First-principles data

| Compound | Method | n-type Schottky barrier height [eV] |
|---|---|---|
| wolframite-structured InTaO₄ (010)–Sb (0001) interface | r2SCAN+rVV10 with HSE06 band edges | 2.16 |